crystal & symmetry & theory & density [g/cc] & energy above the convex hull of competing phases [meV atom⁻¹] & cohesive energy (E$_{coh}$) [eV/atom] & DOS at E$_{F}$ [per eV per atom] \\
\hline
Na3Ba4SiO & I4/mcm & r²SCAN+rVV10 & 3.10 & 90 & 2.94 & 0.20 \\
rhombohedral N$_{5}$Sc$_{3}$Ti$_{3}$ & #160 & r²SCAN & 4.68 & 37 & 6.47 & 0.37 \\